First-principles data

Calculations on dicarbonyl(methylcyclopentadienyl)(nitrosyl)molybdenum adsorbed on a full inhibitor layer of aniline (bound by aniline + OH* → C6H6N* + H2O; 4.5 per nm²) on OH-terminated amorphous Al2O3 (7.2 OH nm⁻²) (lateral cell area 1.11 nm², under 10 Pa of gas) with transition-state theory on HSE06-D3(BJ)//r2SCAN+rVV10 (remark: not checked against measurements; one patch of a glass that a learned potential made; the slab has a lower form; with estimated vibrations) yield a log10 of the equilibrium fractional coverage by the intact molecule at 250 °C, ignoring reactions of -8.7.
Calculations on HfCl4 adsorbed on a full inhibitor layer of butyltrihydroxysilane (bound by Si(nBu)(OH)3 + H* → SiC4H11O2* + H2O; 2.8 per nm²), less one molecule per cell, on OH-terminated amorphous SiO2 (4.1 OH nm⁻²) (lateral cell area 1.45 nm², under 10 Pa of gas) with transition-state theory on HSE06-D3(BJ)//r2SCAN+rVV10 (remark: not checked against measurements; one patch of a glass that a learned potential made; the slab has a lower form; with estimated vibrations) yield a log10 of the equilibrium fractional coverage by the intact molecule at 250 °C, ignoring reactions of 0.0.